Computed values

Crystal & Case & Functional & Number of gauche defects in the chains [per cell] & Average number of molecule–surface bonds [per molecule] & Adsorbate–surface C–Ge bond length [Å] \\
\hline
Ge(111) surface whose outermost atoms are each bonded to one terminal H & ordered monolayer of the alkene C14H28 (Ge-H* + R-CH=CH2 → Ge-CH2CH2R*, R = dodecyl), molecules packed at 3.61 per nm², 1 to a cell & rev-vdW-DF2 & 0 & 1 & 2.01 \\